First-principles data

When KFe4(PO4)3 (P21/c) is calculated with HSE, the calculated electronic band gap is 3.39 eV. We ran r2SCAN+rVV10 on Cl4 F2 Hf1 Rb2 (C2/m) and found that its calculated electronic band gap is 4.72 eV. We ran HSE on C16H12Cu2HgI4N2S (C2/c) and found that its calculated electronic band gap is 2.45 eV. We ran HSE on MgVO3 (Cmcm) and found that its calculated electronic band gap is 4.20 eV.